Relaxed structures from a DFT study of C on Si's site near the interface of nitrided SiO2 on 4H-SiC(11-20)

They can include metastable forms and reference structures, such as a clean host or a free molecule. Learned potentials proposed many of the starting structures, and made any amorphous part.

A periodic cell (C69H4N12O60Si106, charge -2), relaxed in HSE06:
251
Lattice="10.6618 0 0 0 10.0772 0 0.2082 1.0451 27.3764" pbc="T T T"
Si 2.623 0.172 0.624
C 2.711 2.136 0.584
Si 0.936 2.888 0.667
Si 9.939 5.393 0.708
Si 6.191 7.823 0.741
C 6.291 9.698 0.72
Si 8.001 0.414 0.751
Si 6.25 2.861 0.816
Si 4.579 5.291 0.811
Si 0.928 7.846 0.797
N 7.835 2.16 0.933
N 0.863 4.65 0.873
N 6.2 4.612 0.922
N 4.618 7.043 0.923
N 10.002 7.142 0.919
N 0.994 9.609 0.867
C 0.026 2.134 2.148
C 8.92 4.675 2.14
C 3.607 9.665 2.14
Si 0.064 0.244 2.194
Si 5.364 0.27 2.223
Si 3.567 2.751 2.228
Si 8.896 2.784 2.203
C 3.568 4.648 2.238
Si 1.804 5.279 2.23
Si 7.151 5.291 2.228
C 1.866 7.16 2.235
C 7.196 7.178 2.171
Si 3.638 7.758 2.23
Si 8.97 7.805 2.207
C 8.951 9.708 2.168
C 5.33 2.153 2.265
Si 2.704 0.226 3.73
C 2.676 2.125 3.738
Si 0.901 2.76 3.745
C 6.272 9.699 3.738
Si 8.055 0.256 3.756
C 8.048 2.159 3.765
Si 6.256 2.776 3.788
C 0.919 4.653 3.762
C 6.271 4.67 3.776
Si 4.481 5.283 3.786
Si 9.807 5.292 3.752
C 4.505 7.183 3.775
C 9.817 7.193 3.766
Si 0.943 7.801 3.775
Si 6.286 7.807 3.759
C 0.924 9.695 3.75
Si 0.043 0.248 5.302
Si 5.379 0.248 5.289
C 5.365 2.145 5.297
C 10.693 2.142 5.283
Si 3.584 2.76 5.294
Si 8.922 2.771 5.313
C 3.588 4.65 5.298
C 8.923 4.661 5.285
Si 1.812 5.283 5.306
Si 7.149 5.297 5.319
C 1.825 7.179 5.294
C 7.158 7.189 5.289
Si 3.605 7.806 5.306
Si 8.931 7.809 5.313
C 3.599 9.695 5.266
C 8.929 9.698 5.286
C 2.698 2.141 6.819
C 8.031 2.148 6.836
Si 0.924 2.766 6.834
Si 6.255 2.778 6.843
C 0.924 4.654 6.827
C 6.261 4.665 6.84
Si 4.482 5.289 6.843
Si 9.813 5.292 6.842
C 4.484 7.184 6.823
C 9.814 7.185 6.835
Si 0.926 7.805 6.838
Si 6.264 7.808 6.85
C 0.93 9.695 6.827
C 6.26 9.699 6.809
Si 2.704 10.325 6.825
Si 8.036 10.329 6.84
C 3.593 9.701 8.349
C 10.698 2.141 8.357
C 5.365 2.157 8.353
Si 3.59 2.771 8.372
Si 8.922 2.77 8.387
C 3.59 4.653 8.356
C 8.924 4.657 8.366
Si 1.815 5.288 8.373
Si 7.149 5.314 8.393
C 1.809 7.182 8.35
C 7.139 7.197 8.371
Si 3.591 7.806 8.368
Si 8.906 7.803 8.389
C 8.931 9.695 8.36
Si 5.375 10.338 8.353
Si 10.701 10.323 8.383
C 6.276 9.723 9.841
C 8.036 2.143 9.912
C 2.697 2.151 9.902
Si 0.92 2.764 9.911
Si 6.258 2.784 9.906
C 0.928 4.651 9.894
C 6.275 4.678 9.918
Si 4.496 5.296 9.895
Si 9.806 5.283 9.925
C 4.481 7.172 9.856
C 9.784 7.174 9.917
Si 0.921 7.797 9.907
C 0.927 9.691 9.912
Si 2.701 10.331 9.907
Si 8.042 10.324 9.912
Si 6.221 7.853 9.989
C 5.377 2.149 11.403
C 10.695 2.126 11.435
Si 3.606 2.779 11.449
C 3.636 4.675 11.428
Si 1.851 5.288 11.421
C 1.861 7.186 11.376
Si 3.693 7.839 11.418
C 3.586 9.726 11.421
C 8.938 9.682 11.441
Si 5.391 10.281 11.388
Si 8.902 2.739 11.479
C 8.91 4.648 11.456
Si 7.131 5.345 11.505
C 7.072 7.262 11.531
Si 8.906 7.794 11.498
Si 10.708 10.299 11.483
C 5.923 8.07 12.293
C 4.702 7.261 12.9
Si 1.025 7.766 12.943
C 6.267 9.542 12.856
C 2.673 2.142 13.017
C 8.007 2.068 13.04
Si 0.9 2.715 12.998
Si 6.261 2.762 12.961
C 0.956 4.616 12.952
C 6.305 4.65 13.044
Si 4.568 5.341 12.971
Si 9.86 5.277 12.965
C 9.914 7.157 12.965
Si 8.042 10.2 13.021
Si 2.711 10.333 12.977
C 0.966 9.659 13.063
N 2.133 7.065 14.14
N 5.236 2.076 14.2
N 10.594 1.966 14.297
N 3.562 4.618 14.268
Si 5.369 10.375 14.284
Si 3.687 2.86 14.416
Si 1.956 5.35 14.359
Si 3.704 7.808 14.379
N 9.034 9.535 14.353
C 3.666 9.665 14.437
Si 9.016 2.729 14.52
C 9.068 4.61 14.548
Si 7.308 5.401 14.524
Si 8.95 7.738 14.501
Si 10.598 10.295 14.533
N 7.459 7.041 14.582
H 3.175 9.997 15.358
O 6.352 10.118 15.541
O 1.031 5.097 15.699
O 9.923 7.104 15.726
H 8.46 2.225 15.795
O 6.498 4.733 15.803
Si 10.092 5.481 15.867
O 4.211 7.324 15.86
O 3.175 2.525 15.955
O 0.466 9.908 16.076
O 4.179 4.665 17.132
Si 6.425 9.998 17.106
Si 5.776 4.995 17.187
Si 3.358 3.304 17.367
O 9.639 5.041 17.38
Si 4.697 7.562 17.362
O 5.199 9.079 17.61
O 7.812 9.35 17.57
O 5.883 6.518 17.706
Si 0.562 9.948 17.69
O 6.434 1.381 17.765
O 1.935 3.55 18.074
O 0.444 1.407 18.16
O 6.399 3.981 18.288
O 1.975 9.389 18.26
O 3.499 7.316 18.436
O 4.226 2.46 18.463
O 10.106 9.145 18.574
Si 5.828 2.533 18.683
Si 9.928 5.006 18.948
Si 0.981 2.648 19.005
Si 8.551 9.282 18.984
O 0.493 6.007 19.324
Si 2.795 8.468 19.303
O 10.356 3.523 19.435
O 7.927 8.019 19.782
O 8.673 5.488 19.874
O 8.277 10.568 19.951
O 3.968 9.291 20.058
O 6.279 2.283 20.207
O 1.83 2.181 20.303
O 1.849 7.864 20.486
Si 0.704 6.767 20.73
Si 8.477 6.854 20.732
Si 7.206 1.191 20.943
O 9.942 7.385 21.215
Si 4.574 9.767 21.463
O 6.157 10.137 21.475
O 3.748 1.017 21.84
Si 2.369 1.832 21.759
O 1.058 5.711 21.918
O 7.507 6.616 22.004
O 8.05 1.975 22.096
O 1.189 0.985 22.494
O 4.315 8.587 22.542
O 2.693 3.148 22.654
O 9.685 4.124 22.658
O 7.011 4.23 22.931
Si 8.326 3.278 23.02
Si 0.191 5.158 23.168
Si 6.867 5.811 23.266
O 5.331 6.323 23.537
Si 4.944 7.89 23.845
O 10.204 6.364 23.999
O 6.391 8.536 24.087
Si 1.03 10.853 24.086
Si 2.334 3.389 24.209
O 1.21 4.528 24.24
O 8.57 2.781 24.549
O 1.902 9.59 24.543
O 10.144 10.741 24.461
O 7.71 5.993 24.647
O 1.666 2.06 24.837
O 7.568 10.52 25.02
O 3.601 3.76 25.118
Si 9.109 6.662 25.127
O 3.996 8.226 25.131
O 8.886 8.259 25.061
Si 8.889 1.344 25.203
Si 7.434 8.936 25.222
Si 2.844 9.174 25.789
O 9.534 6.136 26.595
O 6.912 8.416 26.648
O 3.381 10.492 26.631
Si 4.035 4.002 26.654
O 9.144 1.348 26.788
H 0.412 3.627 26.801
O 1.878 8.377 26.81
O 5.586 3.485 26.857
O 4.107 5.628 26.872
H 5.96 11.086 27.206

A periodic cell (C69H4N12O60Si106, charge +2), relaxed in HSE06:
251
Lattice="10.6618 0 0 0 10.0772 0 0.2082 1.0451 27.3764" pbc="T T T"
Si 2.633 0.16 0.612
C 2.725 2.118 0.586
Si 8.018 0.391 0.736
Si 0.952 2.868 0.652
Si 9.954 5.375 0.686
Si 6.2 7.803 0.728
C 6.306 9.675 0.726
Si 6.265 2.838 0.799
Si 4.593 5.269 0.797
Si 0.942 7.832 0.783
N 7.847 2.136 0.938
N 0.875 4.628 0.875
N 6.212 4.588 0.924
N 4.635 7.018 0.94
N 10.021 7.121 0.927
N 1.01 9.591 0.88
C 8.938 4.652 2.137
C 3.622 9.642 2.147
Si 0.077 0.224 2.184
Si 5.377 0.248 2.212
C 0.042 2.112 2.152
Si 3.583 2.727 2.212
Si 8.913 2.761 2.186
C 3.584 4.624 2.24
Si 1.821 5.257 2.212
Si 7.169 5.267 2.209
C 1.881 7.137 2.237
C 7.211 7.154 2.178
Si 3.651 7.737 2.221
Si 8.987 7.783 2.192
C 8.966 9.684 2.172
C 5.346 2.129 2.266
Si 2.721 0.201 3.715
Si 8.073 0.231 3.736
C 2.694 2.099 3.744
Si 0.92 2.734 3.727
Si 9.826 5.264 3.725
Si 6.3 7.782 3.74
C 6.291 9.671 3.748
C 8.065 2.132 3.766
Si 6.275 2.748 3.768
C 0.937 4.626 3.763
C 6.288 4.642 3.775
Si 4.498 5.255 3.767
C 4.524 7.156 3.788
C 9.836 7.164 3.766
Si 0.962 7.776 3.758
C 0.942 9.668 3.758
Si 0.063 0.221 5.285
Si 5.394 0.22 5.273
C 0.052 2.113 5.289
C 5.383 2.112 5.301
Si 3.601 2.73 5.276
Si 8.943 2.74 5.289
C 3.608 4.621 5.304
C 8.944 4.63 5.282
Si 1.832 5.253 5.285
Si 7.172 5.257 5.291
C 1.849 7.15 5.302
C 7.184 7.153 5.307
Si 3.622 7.78 5.293
Si 8.958 7.783 5.287
C 3.617 9.666 5.281
C 8.948 9.668 5.289
C 2.718 2.114 6.833
C 8.05 2.112 6.836
Si 0.944 2.736 6.815
Si 6.273 2.735 6.818
C 0.948 4.625 6.833
C 6.278 4.625 6.83
Si 4.502 5.253 6.824
Si 9.839 5.254 6.808
C 9.847 7.149 6.827
C 4.509 7.151 6.849
Si 0.959 7.779 6.818
Si 6.268 7.787 6.808
C 0.95 9.665 6.84
C 6.28 9.663 6.832
Si 2.722 10.3 6.813
Si 8.06 10.298 6.813
Si 7.176 5.225 8.347
Si 8.976 7.778 8.345
Si 5.377 10.306 8.343
C 5.376 2.109 8.356
C 10.72 2.111 8.368
Si 3.604 2.741 8.362
Si 8.944 2.727 8.358
C 3.614 4.63 8.369
C 8.95 4.616 8.358
Si 1.838 5.255 8.353
C 7.206 7.125 8.379
C 1.848 7.151 8.361
Si 3.614 7.786 8.363
C 3.607 9.671 8.373
C 8.948 9.659 8.365
Si 0.065 10.298 8.368
Si 6.241 7.823 9.844
C 2.719 2.129 9.926
C 8.044 2.103 9.905
Si 0.939 2.736 9.9
Si 6.262 2.703 9.879
C 0.957 4.625 9.902
C 6.266 4.592 9.873
Si 9.845 5.23 9.881
Si 4.502 5.257 9.889
C 9.877 7.133 9.872
C 4.515 7.161 9.922
Si 1.003 7.787 9.893
C 0.95 9.669 9.934
C 6.275 9.675 9.895
Si 2.723 10.312 9.907
Si 8.061 10.295 9.884
C 7.359 7.051 11.119
C 5.383 2.09 11.431
C 10.709 2.112 11.443
Si 8.924 2.694 11.448
C 8.948 4.59 11.431
C 3.639 4.675 11.449
Si 7.18 5.174 11.372
Si 1.845 5.258 11.427
C 1.89 7.168 11.432
Si 9.05 7.814 11.398
C 8.936 9.675 11.437
Si 5.376 10.256 11.432
Si 3.596 2.755 11.468
Si 3.676 7.82 11.469
C 3.597 9.692 11.467
Si 10.727 10.303 11.479
Si 9.845 5.264 12.936
C 9.89 7.162 12.941
C 7.987 2.075 13.019
C 2.663 2.152 13.048
Si 0.883 2.722 13.009
Si 6.243 2.735 12.952
C 0.933 4.625 12.971
C 6.263 4.643 12.952
Si 4.514 5.322 13.002
Si 1.024 7.801 12.968
C 6.264 9.47 12.999
Si 8.046 10.246 13.002
Si 2.697 10.348 13.013
C 4.761 7.28 13.07
C 0.945 9.682 13.088
C 6.123 7.957 13.313
N 7.15 7.292 13.93
N 5.231 2.126 14.238
N 2.093 7.109 14.185
N 10.546 2.024 14.313
N 3.505 4.648 14.294
Si 8.882 7.887 14.333
N 9.005 9.603 14.329
Si 1.881 5.387 14.397
Si 7.18 5.403 14.357
Si 5.327 10.448 14.408
Si 8.951 2.76 14.513
Si 3.647 2.887 14.471
C 8.935 4.696 14.494
Si 3.618 7.862 14.523
C 3.631 9.712 14.498
Si 10.598 10.352 14.58
H 3.122 10.068 15.403
O 6.353 10.082 15.576
O 6.396 5.178 15.725
O 0.836 5.287 15.665
O 9.373 7.114 15.675
H 8.373 2.298 15.789
Si 9.886 5.543 15.889
O 4.203 7.36 15.93
O 3.171 2.558 15.995
O 0.427 9.911 16.079
O 4.153 4.729 17.084
Si 5.722 5.128 17.196
Si 6.388 10.039 17.178
Si 3.349 3.367 17.422
O 9.501 5.122 17.384
Si 4.62 7.642 17.478
O 5.11 9.169 17.623
O 7.753 9.355 17.608
O 6.4 1.46 17.701
Si 0.525 10.002 17.732
O 5.821 6.612 17.802
O 0.412 1.48 18.095
O 1.907 3.606 18.062
O 6.453 4.027 18.099
O 1.939 9.446 18.269
O 4.258 2.58 18.502
O 3.39 7.361 18.465
O 10.059 9.183 18.555
Si 5.871 2.623 18.664
Si 0.936 2.701 19.003
Si 9.844 5.063 18.976
Si 8.515 9.31 19.033
O 0.409 6.066 19.311
O 10.29 3.566 19.372
Si 2.715 8.526 19.366
O 7.879 8.053 19.806
O 8.585 5.524 19.881
O 8.266 10.628 19.937
O 3.927 9.315 20.065
O 6.378 2.412 20.155
O 1.776 2.214 20.28
O 1.754 7.92 20.508
Si 0.635 6.792 20.753
Si 8.409 6.882 20.776
Si 7.21 1.265 20.949
O 9.878 7.408 21.232
O 6.121 10.227 21.403
Si 4.55 9.822 21.467
O 3.722 1.078 21.794
Si 2.328 1.869 21.751
O 1.012 5.713 21.897
O 7.442 6.635 22.026
O 8.043 2.003 22.118
O 1.17 0.991 22.472
O 4.323 8.642 22.54
O 2.642 3.188 22.633
O 9.672 4.132 22.675
O 6.991 4.242 22.958
Si 8.312 3.301 23.06
Si 0.176 5.169 23.181
Si 6.827 5.82 23.3
O 5.295 6.34 23.553
Si 4.939 7.916 23.841
O 10.183 6.384 23.989
O 6.395 8.549 24.076
Si 1.008 10.863 24.069
Si 2.313 3.407 24.201
O 1.211 4.567 24.253
O 10.12 10.743 24.436
O 1.885 9.607 24.541
O 8.557 2.791 24.582
O 7.689 6.012 24.668
O 1.635 2.077 24.816
O 3.595 3.742 25.109
Si 9.097 6.673 25.125
O 3.996 8.248 25.127
O 8.888 8.272 25.081
O 7.552 10.528 25.058
Si 8.884 1.343 25.204
Si 7.431 8.939 25.22
Si 2.836 9.183 25.769
Si 4.045 3.983 26.633
O 9.536 6.127 26.591
O 6.906 8.392 26.645
O 3.384 10.489 26.632
O 9.171 1.328 26.793
H 0.414 3.603 26.799
O 1.893 8.37 26.808
O 5.592 3.46 26.856
O 4.115 5.606 26.873
H 5.975 11.064 27.21

A periodic cell (C137H8N24O120Si213, charge +1, net moment 1 μB), relaxed in HSE06:
502
Lattice="10.6618 10.0772 0 -10.6618 10.0772 0 0.2082 1.0451 27.3764" pbc="T T T"
Si -8.029 10.245 0.615
Si 2.632 10.246 0.618
C -7.94 12.205 0.582
C 2.722 12.206 0.585
Si 0.948 2.879 0.656
Si -0.711 5.385 0.696
Si -4.463 7.812 0.728
Si 6.197 7.814 0.726
C -4.358 9.685 0.719
C 6.301 9.687 0.721
Si -2.648 10.478 0.739
Si 8.013 10.478 0.742
Si 0.95 12.956 0.656
Si -0.708 15.463 0.689
Si 4.589 5.28 0.797
Si 0.937 7.841 0.788
Si -4.4 12.925 0.8
Si 6.262 12.926 0.804
Si 4.591 15.357 0.8
Si 0.941 17.917 0.785
N -4.451 4.599 0.921
N 0.872 4.639 0.872
N -6.031 7.03 0.93
N 4.629 7.03 0.929
N -0.646 7.132 0.921
N -9.655 9.601 0.873
N 1.006 9.602 0.874
N -2.816 12.224 0.931
N 7.846 12.224 0.934
N -4.452 14.676 0.915
N 0.875 14.717 0.87
N -0.644 17.21 0.916
C 0.039 2.123 2.149
C -1.728 4.663 2.138
C -7.042 9.653 2.141
C 3.619 9.654 2.143
C 0.039 12.201 2.148
C -1.727 14.741 2.131
Si 0.075 0.234 2.185
Si -1.752 2.772 2.191
C 3.58 4.636 2.235
Si -3.497 5.279 2.214
Si 1.817 5.268 2.216
C 1.878 7.148 2.233
C -3.453 7.165 2.167
C 7.209 7.166 2.162
Si -7.012 7.747 2.222
Si 3.648 7.747 2.221
Si -1.679 7.793 2.195
C -1.698 9.696 2.168
C 8.963 9.696 2.169
Si -5.286 10.335 2.213
Si 0.075 10.312 2.186
Si 5.375 10.336 2.215
Si -7.082 12.816 2.214
Si -1.752 12.85 2.188
Si 3.581 12.817 2.217
C 3.582 14.713 2.238
Si 1.819 15.346 2.215
Si -3.497 15.356 2.207
C 1.879 17.226 2.232
Si -1.678 17.871 2.19
C -5.319 12.217 2.26
C 5.344 12.218 2.265
Si 0.917 2.746 3.732
Si -0.84 5.277 3.734
Si -4.36 7.791 3.741
Si 6.301 7.793 3.734
C -4.374 9.684 3.739
C 6.287 9.685 3.741
Si -7.942 10.289 3.719
Si -2.592 10.319 3.74
Si 2.719 10.29 3.72
Si 8.069 10.32 3.741
C -7.971 12.188 3.738
C 2.692 12.189 3.741
Si 0.918 12.824 3.731
Si -0.839 15.355 3.728
C 0.934 4.639 3.76
C -4.376 4.655 3.774
Si 4.495 5.268 3.769
C -6.14 7.169 3.779
C -0.828 7.178 3.762
C 4.521 7.169 3.778
Si 0.959 7.788 3.762
C -9.723 9.681 3.752
C 0.939 9.681 3.753
C -2.599 12.222 3.76
C 8.062 12.222 3.764
Si -4.391 12.837 3.769
Si 6.271 12.839 3.775
C -4.378 14.731 3.765
C 0.935 14.716 3.758
Si 4.496 15.346 3.773
C -0.827 17.255 3.756
Si 0.961 17.865 3.76
Si 0.06 0.234 5.288
C 0.049 2.127 5.285
Si -1.723 2.756 5.296
C -1.722 4.644 5.283
C 3.604 4.634 5.296
Si -3.495 5.276 5.299
Si 1.827 5.267 5.29
C -3.482 7.17 5.285
C 1.844 7.164 5.296
C 7.18 7.171 5.274
Si -7.037 7.79 5.297
Si -1.709 7.793 5.293
Si 3.621 7.791 5.295
C -7.047 9.679 5.273
C -1.715 9.682 5.284
C 3.615 9.68 5.274
C 8.945 9.683 5.284
Si -5.267 10.308 5.276
Si 0.06 10.31 5.289
Si 5.393 10.312 5.279
C -5.283 12.203 5.292
C 0.05 12.204 5.284
C 5.381 12.205 5.3
Si -7.063 12.821 5.279
Si -1.723 12.832 5.292
Si 3.6 12.822 5.282
C -1.722 14.722 5.274
C 3.606 14.711 5.3
Si 1.83 15.344 5.288
Si -3.496 15.353 5.287
C 1.847 17.242 5.293
Si -1.709 17.872 5.284
Si 0.94 2.751 6.819
C -4.386 4.642 6.836
C 0.942 4.639 6.83
Si -0.83 5.273 6.821
Si 4.499 5.27 6.823
C -6.151 7.166 6.835
C -0.821 7.166 6.829
C 4.508 7.167 6.834
Si -4.376 7.789 6.817
Si 0.953 7.79 6.824
Si 6.281 7.794 6.798
C -9.714 9.68 6.832
C -4.382 9.677 6.816
C 0.949 9.678 6.833
C 6.278 9.681 6.821
Si -7.939 10.311 6.816
Si -2.606 10.31 6.818
Si 2.722 10.311 6.816
Si 8.055 10.314 6.818
C -7.947 12.204 6.826
C -2.615 12.205 6.829
C 2.717 12.203 6.828
C 8.048 12.207 6.835
Si -4.392 12.828 6.818
Si 0.942 12.827 6.818
Si 6.271 12.831 6.829
C -4.388 14.717 6.819
C 0.945 14.716 6.826
Si 4.5 15.347 6.83
Si -0.827 15.35 6.809
C -0.818 17.244 6.816
Si 0.956 17.868 6.819
C 7.18 7.163 8.32
Si -5.275 10.309 8.343
C -5.286 12.199 8.345
C -1.719 14.715 8.348
Si -3.493 15.345 8.339
C 1.851 17.243 8.349
Si -1.706 17.866 8.34
C 0.053 2.128 8.363
Si -1.724 2.751 8.368
C -1.72 4.639 8.365
C 3.608 4.644 8.361
Si -3.496 5.269 8.367
Si 1.833 5.272 8.357
C -3.484 7.163 8.354
C 1.848 7.166 8.356
Si -7.04 7.792 8.364
Si -1.707 7.786 8.359
Si 3.617 7.794 8.362
C -7.053 9.683 8.362
C -1.714 9.676 8.359
C 3.611 9.682 8.363
C 8.945 9.678 8.358
Si 0.059 10.308 8.369
Si 5.385 10.315 8.351
C 0.054 12.201 8.358
C 5.381 12.204 8.363
Si -7.057 12.831 8.361
Si -1.723 12.824 8.359
Si 3.606 12.829 8.366
C 3.61 14.717 8.366
Si 1.837 15.347 8.355
Si 0.06 20.39 8.37
Si 6.285 7.799 9.841
Si 0.933 2.753 9.9
C -4.39 4.633 9.907
C 0.945 4.642 9.899
Si -0.834 5.265 9.901
Si 4.507 5.279 9.882
C -6.149 7.168 9.908
C -0.805 7.161 9.895
C 4.524 7.177 9.905
Si -4.371 7.79 9.883
Si 0.976 7.79 9.89
C -9.714 9.682 9.924
C -4.383 9.679 9.876
C 0.951 9.677 9.923
C 6.279 9.675 9.89
Si -7.936 10.317 9.906
Si -2.605 10.306 9.89
Si 2.721 10.313 9.901
Si 8.056 10.31 9.889
C -7.948 12.219 9.916
C -2.62 12.199 9.897
C 2.715 12.204 9.914
C 8.043 12.2 9.908
Si -4.398 12.819 9.867
Si 0.936 12.821 9.895
Si 6.266 12.818 9.897
C -4.393 14.701 9.864
C 0.945 14.71 9.89
Si -0.827 15.339 9.878
Si 4.5 15.347 9.898
C -0.795 17.237 9.862
Si 0.974 17.868 9.877
C -3.356 17.156 11.196
C 0.039 2.126 11.438
C -1.738 4.626 11.45
C 3.637 4.693 11.437
Si -3.512 5.275 11.438
Si 1.846 5.274 11.421
C -3.476 7.172 11.411
C 1.897 7.181 11.42
Si -7.03 7.793 11.447
Si -1.687 7.79 11.419
C -1.718 9.682 11.433
C 8.932 9.682 11.433
Si -5.265 10.314 11.401
Si 5.388 10.26 11.429
C -5.284 12.217 11.402
C 0.045 12.194 11.43
C 5.388 12.177 11.439
Si -1.735 12.802 11.438
C -1.725 14.69 11.418
C 3.62 14.719 11.436
Si -3.492 15.315 11.373
Si 1.832 15.335 11.42
C 1.846 17.245 11.41
Si -1.663 17.878 11.382
Si -1.749 2.73 11.457
Si 3.685 7.824 11.454
C -7.052 9.691 11.451
C 3.603 9.698 11.459
Si 0.057 10.3 11.469
Si 3.593 12.824 11.458
Si -7.063 12.855 11.454
Si 0.055 20.387 11.471
C -0.749 7.165 12.948
C -4.367 9.687 12.939
Si -4.413 12.829 12.942
Si -0.833 15.358 12.923
C -0.798 17.249 12.936
Si 0.894 2.724 12.998
C 0.946 4.627 12.963
Si -0.808 5.277 12.95
Si 4.527 5.329 12.987
C -6.107 7.167 13.012
Si -4.337 7.789 12.963
Si 1.019 7.795 12.956
C 6.266 9.478 13.01
Si -7.952 10.342 12.992
Si -2.59 10.289 12.994
Si 2.694 10.344 13.002
Si 8.048 10.255 12.997
C -7.991 12.23 13.031
C -2.649 12.196 13.011
C 2.653 12.222 13.038
C 7.991 12.163 13.033
Si 0.875 12.799 12.998
Si 6.243 12.839 12.975
C -4.396 14.73 12.95
C 0.912 14.704 12.965
C 6.259 14.726 13.018
Si 4.47 15.361 12.998
Si 0.993 17.872 12.96
C 4.764 7.285 13.072
C 0.948 9.681 13.079
C 0.947 19.758 13.071
C 6.132 7.956 13.324
N 7.13 7.305 13.998
N 2.097 7.099 14.179
N -5.427 12.224 14.233
N 5.212 12.196 14.24
N 2.009 17.194 14.218
N -0.089 2.007 14.306
N 3.529 4.647 14.283
N -3.324 7.13 14.252
N -1.652 9.576 14.332
N 9.006 9.607 14.329
N -0.116 12.1 14.309
N 3.46 14.703 14.306
Si -1.79 17.964 14.334
Si 1.912 5.373 14.38
Si -1.716 7.813 14.416
Si 5.32 10.449 14.399
Si -5.311 10.455 14.355
Si -7.001 12.966 14.448
Si -3.494 15.495 14.355
Si 1.848 15.465 14.396
Si -1.676 2.752 14.523
C -1.657 4.658 14.533
Si -3.414 5.377 14.457
Si -7.076 7.828 14.467
Si 3.618 7.856 14.508
C -7.011 9.694 14.466
C 3.626 9.707 14.493
Si -1.706 12.859 14.499
Si 3.626 12.951 14.465
C -1.735 14.79 14.492
Si -0.077 10.343 14.562
Si -0.055 20.419 14.557
H -7.514 10.05 15.374
H 3.107 10.065 15.39
O -4.319 10.112 15.569
O 6.332 10.107 15.594
O 0.941 5.19 15.692
O -1.008 7.109 15.722
O -4.256 15.238 15.737
O 0.818 15.328 15.681
O -1.28 17.203 15.685
O -4.194 4.942 15.802
H 8.417 12.336 15.794
H -2.284 12.394 15.776
Si -0.665 5.504 15.897
O -6.511 7.33 15.901
O 4.2 7.366 15.932
Si -0.787 15.626 15.877
O -7.499 12.639 15.977
O 3.154 12.604 15.997
O 0.435 9.928 16.078
O 0.422 19.984 16.077
O 4.15 4.725 17.093
O 4.155 14.768 17.106
Si -4.285 10.015 17.152
Si 6.378 10.048 17.185
Si 5.733 15.147 17.218
Si -4.94 15.192 17.192
O -1.087 5.074 17.393
Si -6.047 7.608 17.422
Si -7.317 13.435 17.397
Si 3.336 13.413 17.412
O -1.178 15.205 17.383
Si 4.622 7.635 17.471
O -5.557 9.134 17.601
O 5.119 9.158 17.649
O -2.921 9.327 17.598
O 7.75 9.367 17.612
O -4.837 6.586 17.743
Si 0.518 9.997 17.717
O -4.257 11.494 17.74
Si 0.526 20.067 17.715
O 5.814 6.597 17.813
O 6.396 11.534 17.753
O 0.422 1.463 18.112
O 1.915 3.593 18.074
O 0.396 11.544 18.123
O 1.897 13.671 18.064
O -4.218 14.086 18.105
O 6.399 14.108 18.248
O -8.727 9.42 18.258
O 1.931 9.448 18.28
O 3.394 7.361 18.471
O -0.607 9.175 18.55
O -6.412 12.638 18.482
O 4.218 12.609 18.513
O 3.415 17.417 18.463
O -0.603 19.263 18.564
Si -4.802 12.68 18.655
Si 5.825 12.677 18.716
Si 0.955 2.683 19.009
Si -0.78 5.041 18.98
Si -2.153 9.299 19.012
Si 8.514 9.313 19.028
Si 0.929 12.774 19.003
Si -0.822 15.137 18.961
O 0.441 6.051 19.33
Si -7.933 8.508 19.342
O 0.407 16.14 19.303
O -0.339 3.551 19.419
Si 2.716 8.526 19.362
O -0.374 13.645 19.378
O -2.773 8.044 19.809
O -2.778 18.129 19.807
O -2.044 5.514 19.879
O -2.403 10.615 19.928
O -2.071 15.598 19.889
O 8.252 10.617 19.957
O -6.742 9.322 20.058
O 3.925 9.315 20.075
O 6.306 12.435 20.216
O -4.306 12.482 20.16
O -8.858 12.266 20.284
O 1.77 12.299 20.292
O 1.765 7.922 20.519
O 1.772 17.98 20.497
Si 0.642 16.865 20.738
Si 0.65 6.79 20.76
Si -2.236 6.871 20.765
Si -2.244 16.959 20.771
Si -3.459 11.334 20.932
Si 7.193 11.313 20.974
O -0.773 7.399 21.239
O -0.774 17.484 21.23
O -4.541 10.215 21.403
Si -6.111 9.808 21.459
Si 4.543 9.807 21.479
O 6.123 10.185 21.452
O -6.935 11.136 21.828
O 3.721 11.147 21.808
Si -8.324 11.933 21.758
Si 2.331 11.946 21.752
O 1.026 5.717 21.915
O 1.013 15.787 21.89
O -3.207 6.621 22.019
O -3.21 16.716 22.029
O -2.624 12.076 22.104
O 8.039 12.068 22.128
O -6.334 8.619 22.526
O -9.493 11.068 22.479
O 1.17 11.073 22.479
O 4.299 8.626 22.55
O -8.013 13.257 22.638
O 2.653 13.262 22.639
O -0.99 4.133 22.673
O -0.99 14.205 22.664
O -3.669 14.32 22.949
Si -2.351 13.373 23.044
O 6.993 14.313 22.959
Si -2.348 3.296 23.058
Si 0.176 5.166 23.184
Si 0.174 15.245 23.17
Si -3.827 5.816 23.294
Si -3.83 15.897 23.297
O -5.36 6.335 23.55
O 5.298 6.336 23.553
Si -5.72 7.911 23.836
Si 4.932 7.91 23.848
O -0.476 6.379 23.998
O -0.484 16.457 23.981
O -4.265 8.547 24.066
O 6.387 8.549 24.072
Si -9.649 10.86 24.075
Si 1.013 10.866 24.074
Si 2.317 3.402 24.205
Si 2.316 13.488 24.204
O 1.208 14.643 24.243
O 1.206 4.553 24.256
O -0.536 10.744 24.441
O 10.126 10.743 24.443
O -8.772 9.603 24.537
O 1.894 9.611 24.539
O -2.104 12.867 24.566
O 8.565 12.871 24.581
O -2.969 6.009 24.664
O -2.972 16.085 24.667
O -9.018 12.148 24.822
O 1.638 12.159 24.82
O -3.108 10.529 25.037
O 7.555 10.53 25.035
Si -1.565 6.674 25.131
O 3.993 8.244 25.135
O -6.663 8.251 25.119
O -1.776 8.272 25.073
O -7.065 13.826 25.109
O 3.594 13.831 25.112
Si -1.564 16.751 25.123
O -1.78 18.348 25.064
Si -3.233 8.941 25.215
Si 7.427 8.943 25.213
Si -1.779 11.422 25.201
Si 8.885 11.421 25.206
Si -7.821 9.187 25.773
Si 2.837 9.188 25.777
O -1.13 6.133 26.595
O -3.763 8.404 26.636
O 6.902 8.406 26.636
O -7.278 10.497 26.626
O 3.383 10.498 26.63
Si -6.619 14.069 26.638
Si 4.042 14.071 26.64
O -1.121 16.212 26.585
H 0.416 3.615 26.798
O 1.883 8.379 26.805
O -1.501 11.413 26.787
O 9.161 11.407 26.792
H 0.418 13.693 26.797
O 1.891 18.454 26.804
O 4.113 5.616 26.867
O -5.071 13.548 26.85
O 5.591 13.549 26.854
O 4.115 15.695 26.87
H -4.69 11.076 27.205
H 5.971 11.079 27.207
